## InGa₂N₃ (indium gallium nitride) (R3, rhombohedral)
PBE0@PBE results
calculated band-gap energy: 2.38 eV

## Sn₂WTeS₈ (Pmm2, orthorhombic)
PET-OMat-S (machine-learned potential) results
remark: without LO-TO splitting
highest optical phonon frequency at Γ: 518 cm^-1

## ordered Ba₀.₅Sr₀.₅HfO₃ (R3m, rhombohedral)
LDA results
remark: without LO-TO splitting
highest optical phonon frequency at Γ: 861 cm^-1

## NaAu4Sb2 (R-3m)
PBEsol results
remark: doubtful: it includes the strain energy of another functional's geometry
E_form: -0.10 eV per atom